Computed values

Crystal; Symmetry; Functional; Bulk modulus B [GPa]
Ba₂BiSbO₄Cl₂; Amm2, No. 38; WC; 47
Au₃Ag₂Cu₇; P4̄m2, No. 115; PET-OMat-S (machine-learned potential); 128
ordered K₂Se₀.₅S₀.₅; P4/mmm, No. 123; DFT (PBE); 17
HfTiTaNbB₈; Pmmm, No. 47; SevenNet-0 (machine-learned potential); 272